{"formula": "silicon dangling bond back-bonded to three nitrogen atoms near the interface of Si3N4 on polar GaN faces", "case": "5.1 Å into the amorphous Si3N4 from interface 2, the N face, (000-1), of GaN against Si3N4, total charge +1, reaction: Si-H + H on an anion → bare Si + H2", "xc": "HSE06", "remark": "one path at one site in one model; the H2 is bound to the site; not checked against measurements", "energy of the reaction's starting state measured from an isolated uncharged dangling bond, H2 in vacuum and a hole at the GaN valence-band top [eV]": -3.90, "energy of the transition state measured from the separated neutral dangling bond, H2 gas molecule and hole at the top of the GaN valence band [eV]": -1.79, "FS energy vs. bare neutral DB, H2(g) and a hole at the GaN VB edge [eV]": -1.87}